DFT results

Q: What does GGA-PBE give for ordered NiGe₀.₂₅Si₀.₇₅ (space group Pm, monoclinic) (lattice parameters set to Pt₄GeSi₃ values)?
A: The density of electronic states g(E) within roughly 0.2 eV on either side of the Fermi level is 0.376 states/eV per atom.

Q: What does BLYP give for Ti₂NbVN₄ (space group R3m, rhombohedral) (biaxially strained by +3% in the (101̄0) plane)?
A: The density of electronic states g(E) within roughly 0.2 eV on either side of the Fermi level is 0.569 states/eV per atom.